Formula, Symmetry, System, Method, Remark, ΔE_f [eV]
Al5 N4 P1, I-4m2, "Va_P[0], supercell size: 50 atoms, reference: pure elements", HSE, doubtful: it includes the strain energy of another functional's geometry, -0.3
Ba2 S4 V1, P2_1/m, "Va_Ba[0] (11-fold site), supercell size: 28 atoms, reference: pure elements", r²SCAN, -, 4.7